DFT results

formula, symmetry, system, functional, result, measured
ZrSnS3Se, "P3m1, no. 156", -, PBE+D3(BJ), density 4.668 g/cm³; mean distance to the nearest neighbour 2.593 Å; lattice constant a 3.685 Å; lattice constant c 11.65 Å; mean distance from the Zr site to its 6 nearest neighbours 2.566 Å, -
LuBO3, "Pnma, no. 62", under an applied pressure of 3 GPa, DFT-PBEsol, density 7.993 g/cm³; mean distance to the nearest neighbour 1.524 Å, LuBO3 (phase not stated) at ambient pressure: density = 6.9 g/cm³
ZrVN2, "Pmm2, no. 25", -, DFT-PBE, density 6.669 g/cm³; mean distance to the nearest neighbour 2.163 Å; lattice constant a 2.800 Å; lattice constant b 2.968 Å; lattice constant c 5.099 Å; mean distance from the Zr site to its 6 nearest neighbours 2.259 Å, -
CuZnO2, P3m1, -, DFT-PBE, density 5.526 g/cm³; mean distance to the nearest neighbour 1.982 Å; lattice constant a 3.245 Å; lattice constant c 10.61 Å; mean distance from the Cu site to its 4 nearest neighbours 1.982 Å, -
SnZnTe2, P-4m2, -, DFT-PBEsol, density 5.192 g/cm³; mean distance to the nearest neighbour 2.756 Å; lattice constant a 4.432 Å; lattice constant c 7.154 Å; mean distance from the Sn site to its 4 nearest neighbours 3.067 Å, -
AgIn, "Fd-3m, no. 227", -, DFT-PBEsol, density 9.097 g/cm³; mean distance to the nearest neighbour 2.978 Å; lattice constant a 6.877 Å; mean distance from the In site to its 8 nearest neighbours 2.978 Å, -
ScLiF4, "R-3m, no. 166", -, DFT-PBE, density 3.080 g/cm³; mean distance to the nearest neighbour 2.124 Å; lattice constant a 3.723 Å; lattice constant c 17.23 Å; mean distance from the Li site to its 8 nearest neighbours 2.328 Å, -
Sr2TiSnO6, "I4/m, no. 87", -, DFT-PBEsol, density 5.825 g/cm³; mean distance to the nearest neighbour 2.089 Å; lattice constant a 5.577 Å; lattice constant c 8.024 Å; mean distance from the Ti site to its 6 nearest neighbours 1.954 Å, -
AlP, P-6m2, -, DFT-PBE, density 2.846 g/cm³; mean distance to the nearest neighbour 2.568 Å; lattice constant a 3.574 Å; lattice constant c 3.056 Å; shortest distance from Al to another atom 2.568 Å, "AlP (cubic, F-43m): density = 2.4 g/cm³ (300 K)"
TiWO5, "Amm2, no. 38", -, DFT-PBEsol, density 5.728 g/cm³; mean distance to the nearest neighbour 1.876 Å; lattice constant a 3.757 Å; lattice constant b 3.791 Å; mean distance from the Ti site to its 6 nearest neighbours 1.995 Å, -
FeNiB2, Pmc21, -, DFT-PBEsol, density 7.376 g/cm³; mean distance to the nearest neighbour 1.948 Å; lattice constant a 3.038 Å; lattice constant b 3.899 Å; lattice constant c 5.176 Å; mean distance from the Ni site to its 7 nearest neighbours 2.111 Å, -
NaBiS2, "Cccm, no. 66", -, DFT-PBEsol, density 5.313 g/cm³; mean distance to the nearest neighbour 2.815 Å; lattice constant a 8.034 Å; lattice constant b 11.53 Å; lattice constant c 7.990 Å, -
NaBaCeAsO6, "F-43m, no. 216", "(001) biaxial strain, ε = -1.5%", DFT-PBEsol, density 5.951 g/cm³; mean distance to the nearest neighbour 2.076 Å; shortest distance from Ba to its first shell of neighbours 2.837 Å; longest distance from Ba to its first shell of neighbours 2.871 Å; strain normal to the (001) plane 0.879 %, -
Sn5Ge3, "P-43m, no. 215", "(001) biaxial strain, ε = +2.4%", DFT-PBEsol, density 5.460 g/cm³; mean distance to the nearest neighbour 2.703 Å; shortest distance from Sn to its first shell of neighbours 2.688 Å; longest distance from Sn to its first shell of neighbours 2.801 Å; strain normal to the (001) plane -2.321 %, -
Sc2YLuO6, "P3m1, no. 156", -, DFT-PBEsol, density 6.317 g/cm³; mean distance to the nearest neighbour 2.145 Å; lattice constant a 3.483 Å; lattice constant c 11.25 Å; mean distance from the Sc site to its 7 nearest neighbours 2.252 Å, -
PdPt2NiSi2, "R-3m, no. 166", -, DFT (LDA), density 11.63 g/cm³; mean distance to the nearest neighbour 2.391 Å; lattice constant a 3.374 Å; lattice constant c 26.56 Å; mean distance from the Pd site to its 8 nearest neighbours 2.809 Å, -
NiCu, "P-6m2, no. 187", -, DFT-PBEsol, density 9.401 g/cm³; mean distance to the nearest neighbour 2.468 Å; lattice constant a 2.468 Å; lattice constant c 4.093 Å; mean distance from the Cu site to its 12 nearest neighbours 2.481 Å, -
SrAg4CdO4, "C2, no. 5", -, DFT-PBE, density 6.080 g/cm³; mean distance to the nearest neighbour 2.126 Å; lattice constant a 8.893 Å; lattice constant b 9.164 Å; lattice constant c 6.341 Å; β of the conventional cell 132.7 °, -
ZnCrSi, "C2, no. 5", -, DFT-PBEsol, density 6.433 g/cm³; mean distance to the nearest neighbour 2.413 Å; lattice constant a 4.575 Å; lattice constant b 7.863 Å; lattice constant c 6.265 Å; β of the conventional cell 91.40 °, -
Mo, -, -, DFT-PBEsol, density 10.37 g/cm³; mean distance to the nearest neighbour 2.712 Å; lattice constant a 3.132 Å; mean distance from the Mo site to its 8 nearest neighbours 2.712 Å, "density = 10.2 g/cm³ (bcc, 298 K), a = 3.15 Å (bcc, 298 K)"
fluorite-type NiSi2, -, "(110) biaxial strain, ε = -2.4%", DFT (LDA), density 5.095 g/cm³; mean distance to the nearest neighbour 2.279 Å; shortest distance from Si to its first shell of neighbours 2.279 Å; longest distance from Si to its first shell of neighbours 2.323 Å, unstrained NiSi2 (Fm-3m): density = 4.828 g/cm³ (X-ray)
CsLiMoSe4, "F-43m, no. 216", -, DFT-PBEsol, density 2.855 g/cm³; mean distance to the nearest neighbour 2.629 Å; lattice constant a 10.87 Å; mean distance from the Se site to its 2 nearest neighbours 2.353 Å, -
MgZnSe2, P-4m2, -, DFT-PBE, density 4.070 g/cm³; mean distance to the nearest neighbour 2.522 Å; lattice constant a 4.143 Å; lattice constant c 5.886 Å; mean distance from the Se site to its 4 nearest neighbours 2.542 Å, -
ZrGa8, "I4/mmm, no. 139", -, DFT-PBE, density 6.541 g/cm³; mean distance to the nearest neighbour 2.907 Å; lattice constant a 9.132 Å; lattice constant c 3.951 Å; mean distance from the Zr site to its 12 nearest neighbours 2.972 Å, -